Computed values

crystal; case; functional; remark; isotropic hyperfine coupling constant a_iso for ¹¹⁵In [MHz]; axial component of the ¹¹⁵In hyperfine tensor, (A∥ − a_iso)/2 [MHz]
bixbyite indium oxide; C_O–Ti_In, charge +2, spin 1/2, on the In site with 6 O at a mean 2.19 Å, about C1 symmetry, nucleus: In with 5 O at 2.13 to 2.22 Å and 1 C at 2.46 Å, 2.46 Å from the atom with the most spin; DFT-HSE06; the isotropic part lacks core polarization; 318; 28.0